Formula, System, Theory, Remark, Fermi level below the valence band edge [eV], Fermi level below the conduction band edge [eV]
Nb-doped 2H-MoTe₂ (P63/mmc) with 3.12% of Mo sites substituted (4.1×10²⁰ cm⁻³), "bulk layered structure, periodically repeated neutral impurities, r2SCAN+rVV10 lattice of the pure host, spin-orbit coupling not included", TASK on r²SCAN+rVV10 geometries, not checked against measurements; the sampled k-points may miss some valleys, 0.087, 1.148